Calculated properties

Task: estimate the PBEsol result for Na2Li2ScNbN4 (Pm).
Answer: average distance between Li and its 7 nearest neighbours 2.378 Å and average distance between Na and its 7 nearest neighbours 2.607 Å

Q: What does PBEsol give for NaLi2N3O6 (Imm2)?
A: The average distance between Li and its 7 nearest neighbours is 2.308 Å.

Task: estimate the PBE result for Na₂LiN₃O₆ (Imm2).
Answer: average distance between Li and its 7 nearest neighbours 2.400 Å